DFT results

The (010) surface of Li10Lu10O19 [C2] was studied in r²SCAN, where its surface energy σ equals 0.82 J m-2.
Within r2SCAN+rVV10, the (102) surface of ZnBe3Se4 [I-42m] is found to have a surface energy σ of 0.65 J m-2.